TASK predicts that Ag2HgSiSe4 (I-4) has a computed Eg of 1.3 eV. HSE06 predicts that CeZr3O8 (cerium zirconium oxide) (I-42m) has a computed Eg of 3.9 eV. G0W0 with spin-orbit coupling predicts that Sr2ZnWO6 (strontium zinc tungsten oxide) (P2_1/c) has a computed Eg of 5.0 eV. HSE06 gives Cs2TeOF4 (Cmcm) a computed Eg of 6.7 eV.